First-principles data

Task: estimate the GW (G0W0 from PBE) result for ruthenium diselenide (space group Pnnm, no. 58).
Answer: theoretical lowest direct band-gap energy E_dir 1.155 eV

Task: estimate the PBE result for a sheet of AlN (+0.8% uniaxial strain along a shortest lattice vector).
Answer: theoretical lowest direct band-gap energy E_dir 3.555 eV